Calculated properties

Task: estimate the r²SCAN result for orthorhombic MoCsSe2 [Immm].
Answer: formation energy -0.84 eV per atom